First-principles data

According to r²SCAN+rVV10, the band of the Al-O stretch of O bonded to Al and Hf (mixed with the Hf-O stretch of OH bonded to Hf; one mode per cell) at the reacting site after the step Hf-O-H* + AlMe3 → Hf-O-AlMe2* + CH4 (earlier: HfCl4 binds at O-H and loses Cl as HCl, then H2O replaces the grafted group's Cl with OH, releasing HCl (three times)) on (101) surface of α-cristobalite SiO2 with 4.9 Q³ silanols/nm² (lateral cell size 1.6 nm²) (remark: the product may have lower forms) has a mean length of the stretching bonds of 1.800 Å and a Cartesian force constant between the bond's two atoms (along the bond) of 11.6 eV/Å².